formula, symmetry, system, functional, remark, "E_ads(dissociated H2, adjacent fragments, r2SCAN) [eV]"
ScHf5N3(10-1) slab, "C2/m, #12", -, DFT (r2SCAN), "on (10−1), next to Hf and Sc", -2.43
Co2ZnGa4Ge(11-1) slab, "P2, #3", -, DFT (r2SCAN), "on the ZnGa2 side of (11−1), next to Co", -0.30
TiPt2Cd(112) slab, "I4/mmm, #139", -, DFT (r2SCAN), "on (112), next to Pt and Ti", -0.46
LiIrGaAl(111) slab, "F-43m, #216", -, DFT (r2SCAN), "on the first side of (111), next to Al, Ir and Li", -0.67
NiPb(001) slab, "P4/nmm, #129", -, DFT (r2SCAN), "on the first side of (001), next to Ni and Pb", 0.64
ZrAl2Si(001) slab, "Pmma, #51", -, DFT (r2SCAN), "on (001), next to Al", 0.03
Pt8Cu7In3, Cmmm, (331) surface, DFT (r2SCAN), "on (331), next to Cu and Pt", -0.91
Ni2Al2Si(01-11) slab, "P-3m1, #164", -, DFT (r2SCAN), "on (01−11), next to Al and Ni", -0.17
NaZr2Ta4Bi2, I4/mmm, (001) surface, DFT (r2SCAN), "on (001), next to Ta and Zr", -0.03